Simulation summary

sX-LDA predicts that the (100) face of HKSn in Ama2, orthorhombic (film thickness 11.7 Å) has an E_vac − E_CBM of 2.75 eV.

MACE-MPA-0 (machine-learned potential) gives a neutral Cu vacancy (next to 5 Ag and 7 Cu) in Ag3Cu4 in P1 (35-atom cell, Cu-rich) a defect formation enthalpy ΔH_f of 0.76 eV.